Simulation summary

At the r²SCAN level, gallium replacing manganese (GaMn) in tetragonal perovskite KMnF3 (I4/mcm, tetragonal) (on 1 of 8 sublattice sites) shows a lattice parameter along the a axis of 5.883 Å, a lattice parameter c of 8.406 Å, an average of the 6 shortest interatomic distances from the doping site of 2.124 Å and a volume change per atom of 0.472 %.
At the HLE17 level, platinum replacing iridium (Pt(Ir)) in L10 VIr (on 1 of 16 sublattice sites) shows a DOS near E_F (about ±0.4 eV) of 1.136 states/eV per atom.
According to rev-vdW-DF2+SOC, a (100) slab of chromium arsenide (CrAs2) (C2/m, monoclinic) (thickness t = 3.8 Å) has a work function Φ of 4.69 eV.
At the SOGGA level, a (10-10) slab of Sc4Rh2AuCu intermetallic (R-3m, rhombohedral) (thickness t = 5.3 Å) shows a work function Φ of 3.38 eV.
At the r²SCAN level, calcium lanthanum silver telluride (CaLaAgTe3) (P21/m, monoclinic) shows a direction-averaged hole mass m_h (harmonic mean) of 0.450 m₀.
At the r²SCAN+D3(BJ)-ATM level, a (110) slab of V5W4Ru intermetallic (P4/mmm, tetragonal) (thickness t = 8.6 Å) shows a surface formation energy of 3.44 J/m^2.
At the WC level, P substituting for Se in wurtzite MgSe (P63mc) (1 in 24) shows a calculated largest energy gap near the Fermi level of 2.004 eV and a calculated HOMO-LUMO gap of 0.335 eV. Measurements on undoped MgSe (zincblende, F-43m) find a band gap of 4.0 eV.
According to r²SCAN, iron replacing nickel (FeNi) (next to 8 Al and 6 Ni) in RuNi3Al4 intermetallic (P4/mmm, tetragonal) (on 1 of 12 sublattice sites) has a substitutional energy of 0.75 eV.
According to r²SCAN, scandium indium nitride (Sc6InN7) (I4/mmm, tetragonal) has an enthalpy of formation of -1.86 eV/atom.
At the HSE06 level, a (11-20) slab of lithium chromium selenide (LiCrSe2) (P-3m1, trigonal) (thickness t = 10.9 Å) shows an electron affinity χ of 4.79 eV.
At the HSE06+D3 level, a sheet of LiTlCl4 (C2/m) (2 layers) shows a calculated smallest valence-to-conduction band gap at the same k-point of 3.550 eV.
According to r²SCAN+D3(BJ), a neutral vanadium-on-niobium antisite defect in Nb2VPd9 intermetallic (P4/mmm, tetragonal) (periodic cell with 24 atoms) has a DOS near E_F (about ±0.4 eV) of 0.542 states/eV per atom and a spin polarisation near the Fermi level of 56.70 %.
At the DD-r²SCANH level, Cd substituting for Si in beta-Y2Si2O7 (C2/m) (1 in 6) (remark: doubtful) shows a calculated largest energy gap near the Fermi level of 4.477 eV.
According to PBEsol, fluorine replacing oxygen (F(O)) (site 4 of 8) in titanium vanadium niobium oxide (TiV2NbO8) (Pm, monoclinic) (on 1 of 16 sublattice sites) has a DOS near E_F (about ±0.4 eV) of 0.410 states/eV per atom, a spin polarisation near the Fermi level of 43.25 %, a total magnetic moment per cell of 6.404 μB and a maximum atom-resolved spin moment of 1.265 μB.
At the LDA level, nitrogen replacing oxygen (NO) (site 3 of 3) in magnesium lanthanum hafnium oxide (MgLa2HfO6) (P21/c, monoclinic) (8.33% N-doped) shows a calculated largest energy gap near the Fermi level of 3.296 eV and a calculated HOMO-LUMO gap of 0.070 eV.
At the BLYP level, yttrium replacing strontium (YSr) in BaSr2AlO4F (I4/mcm, tetragonal) (on 1 of 8 sublattice sites) shows a calculated largest energy gap near the Fermi level of 4.081 eV and a calculated HOMO-LUMO gap of 0.219 eV.
According to PBEsol, tungsten replacing palladium (WPd) (site 2 of 2) in D024 TiPd3 (P63/mmc, hexagonal) (on 1 of 36 sublattice sites) (remark: doubtful) has a substitutional energy of 2.32 eV.
At the r²SCAN level, P substituting for Te in Zr3Te (P4/mmm) (1 in 8) shows a lattice parameter along the a axis of 3.718 Å, a lattice parameter c of 6.427 Å, an average of the 10 shortest interatomic distances from the doping site of 3.000 Å and a volume change per atom of -1.553 %.
At the HSE12 level, the (11-20) Cd3HgS2Se2 surface (R3m, rhombohedral) (thickness t = 6.3 Å) shows an electron affinity χ of 3.87 eV.
At the HISS level, a (001) slab of scandium iron silicide (ScFe4Si2) (P42/mnm, tetragonal) (thickness t = 3.7 Å) (remark: doubtful: it includes the strain energy of another functional's geometry) shows a surface formation energy of 1.44 J/m^2.
According to PBEsol, the (100) surface of Cr5Co (Cmmm) (4.0 Å film) (remark: doubtful) has a calculated energy gap of 0.00 eV.
According to vdW-DF-cx, selenium replacing oxygen (Se(O)) (site 3 of 4) in barium vanadium oxide (Ba2VO4) (P21/c, monoclinic) (on 1 of 16 sublattice sites) has a total magnetic moment per cell of 4 μB and a maximum atom-resolved spin moment of 0.971 μB.
At the r²SCAN level, the (010) surface of MgMnBi2S4Cl2 (C2/m) (5.7 Å film) (remark: not the ground state) shows an ionization energy of 5.16 eV.
According to SG4, a neutral vacant strontium site (VSr) (site 1 of 7) in BaSr15 intermetallic (P4/mmm, tetragonal) (periodic cell with 32 atoms) has a DOS near E_F (about ±0.4 eV) of 1.416 states/eV per atom.